First-principles data

r2SCAN gives an O vacancy with added H near the interface of amorphous Al2O3 on amorphous SiO2 (1.2 Å into the amorphous Al2O3 from interface 2) (remark: one site in one model; the passivant doesn't stay bonded at the defect; includes a wider rearrangement of the stack; an unsure charge correction; the same calculation in HSE06 missed its lab check) a transition level above valence band of amorphous Al2O3 (+3/+1) of 1.42 eV.